First-principles data

Compound; Space group; Case; experiment; Method; Result
Ca3TeO6; No. 148; -; -; r2SCAN; "density 4.06 g/cm³; energy above competing phases -75 meV/atom; cohesive energy 5.18 eV/atom"
Lu5Si3; No. 193; -; density = 8.884 g/cm³ (X-ray); r2SCAN; "density 8.90 g/cm³; energy above competing phases -69 meV/atom; cohesive energy 5.20 eV/atom; states at Fermi level 0.46 per eV per atom"
Hf6Co8Be15; No. 225; -; -; r2SCAN; "density 8.56 g/cm³; energy above competing phases 45 meV/atom; cohesive energy 4.86 eV/atom; states at Fermi level 0.51 per eV per atom"
NdEuMn4Ge4; No. 123; -; -; r2SCAN; "density 7.01 g/cm³; energy above competing phases 3 meV/atom; states at Fermi level 0.56 per eV per atom"
LiIO3; Pna21; -; LiIO3 (α, hexagonal, P63): density = 4.5 g/cm³ (293 K); r2SCAN; "density 4.24 g/cm³; energy above competing phases -64 meV/atom; cohesive energy 3.27 eV/atom"
Ba2ZnP2; No. 72; -; -; r2SCAN+rVV10; "density 4.73 g/cm³; energy above competing phases -46 meV/atom; cohesive energy 3.76 eV/atom"
CdZnSi2As4; No. 82; -; -; r2SCAN+rVV10; "density 4.93 g/cm³; energy above competing phases 11 meV/atom; cohesive energy 3.33 eV/atom"
Sr2CuF6; No. 64; -; Sr2CuF6 (P-4b2): density = 4.36 g/cm³ (X-ray density, X-ray powder diffraction); r2SCAN+U; "density 4.88 g/cm³; energy above competing phases 36 meV/atom"
monoclinic YO(OH); -; -; -; r2SCAN+rVV10; "density 4.63 g/cm³; energy above competing phases -26 meV/atom; cohesive energy 6.01 eV/atom"
TaO; No. 221; -; -; r2SCAN; "density 13.16 g/cm³; energy above competing phases 25 meV/atom; cohesive energy 7.52 eV/atom; states at Fermi level 0.27 per eV per atom"
rhombohedral As2Te3; -; -; As2Te3 (monoclinic, C2/m): density = 6.25 g/cm³; vdW-DF-cx; "density 6.46 g/cm³; energy above competing phases -11 meV/atom; states at Fermi level 0.01 per eV per atom"
ZrTi2O6; No. 1; -; ZrTi2O6 (srilankite, Pbcn): density = 4.77 g/cm³; r2SCAN+U; "density 4.78 g/cm³; energy above competing phases 31 meV/atom"
inverse Heusler Fe2CoSi; -; -; -; r2SCAN; "density 7.65 g/cm³; energy above competing phases 13 meV/atom; cohesive energy 5.00 eV/atom; states at Fermi level 0.56 per eV per atom"
Mg5O4(OH)2; No. 164; -; -; r2SCAN+rVV10; "density 3.21 g/cm³; energy above competing phases 17 meV/atom; cohesive energy 4.95 eV/atom"
Rb2GeS3; No. 12; -; -; r2SCAN+rVV10; "density 3.14 g/cm³; energy above competing phases -28 meV/atom; cohesive energy 3.62 eV/atom"
MnCo5Al4; No. 123; -; -; r2SCAN; "density 6.65 g/cm³; energy above competing phases 16 meV/atom; cohesive energy 4.57 eV/atom; states at Fermi level 0.26 per eV per atom"
Co3Si; No. 194; no spin; -; r2SCAN; "density 8.40 g/cm³; cohesive energy 4.79 eV/atom; states at Fermi level 0.964 per eV per atom"
Pd3In7; No. 229; -; -; r2SCAN; "density 8.69 g/cm³; energy above competing phases -24 meV/atom; cohesive energy 3.37 eV/atom; states at Fermi level 0.17 per eV per atom"
MgAl4O7; C2/c; -; MgAl4O7 (spinel, Fd-3m): density = 3.63 g/cm³ (synthetic, alumina-rich); r2SCAN; "density 3.00 g/cm³; energy above competing phases 54 meV/atom; cohesive energy 6.22 eV/atom"
NaAlMo2O8; No. 15; -; density = 3.638 g/cm³ (monoclinic, theoretical density from crystal structure); r2SCAN; "density 3.66 g/cm³; energy above competing phases -2 meV/atom; cohesive energy 5.63 eV/atom"
ZrSeS; No. 156; -; -; r2SCAN+rVV10; "density 4.61 g/cm³; energy above competing phases 0 meV/atom; cohesive energy 5.58 eV/atom"
ZnGa3Sb4; No. 121; -; -; r2SCAN; "density 5.55 g/cm³; energy above competing phases 28 meV/atom; cohesive energy 2.69 eV/atom; states at Fermi level 0.30 per eV per atom"
CuMnP2Se6; No. 1; -; -; r2SCAN+rVV10; "density 4.80 g/cm³; energy above competing phases 3 meV/atom; cohesive energy 3.41 eV/atom; states at Fermi level 0.19 per eV per atom"
Hf3MoN4; No. 221; -; -; r2SCAN; "density 12.59 g/cm³; energy above competing phases 156 meV/atom; cohesive energy 6.97 eV/atom; states at Fermi level 0.29 per eV per atom"
Au2GeSeS2; No. 36; -; -; r2SCAN+rVV10; "density 7.15 g/cm³; energy above competing phases 67 meV/atom; cohesive energy 3.59 eV/atom"
SiSe; No. 62; -; -; r2SCAN; "density 3.85 g/cm³; energy above competing phases 437 meV/atom; cohesive energy 3.55 eV/atom"
Sr2CuTeO6; I4/m; -; -; r2SCAN; "density 6.11 g/cm³; energy above competing phases -3 meV/atom; cohesive energy 4.71 eV/atom"
MgB4; No. 62; -; density = 2.495 g/cm³ (pycnometry); r2SCAN; "density 2.53 g/cm³; energy above competing phases -5 meV/atom; cohesive energy 5.45 eV/atom"
Pr4CoSn8; No. 25; -; -; r2SCAN; "density 7.39 g/cm³; energy above competing phases 1 meV/atom; states at Fermi level 0.41 per eV per atom"
YNi6Zn6; No. 71; -; -; revTPSS; "density 8.25 g/cm³; states at Fermi level 0.52 per eV per atom"
Sc2SiTe; No. 166; -; -; r2SCAN; "density 4.40 g/cm³; energy above competing phases 45 meV/atom; cohesive energy 4.82 eV/atom; states at Fermi level 0.15 per eV per atom"
ScAsO3; R3c; -; -; r2SCAN; "density 4.47 g/cm³; energy above competing phases 251 meV/atom; cohesive energy 5.39 eV/atom"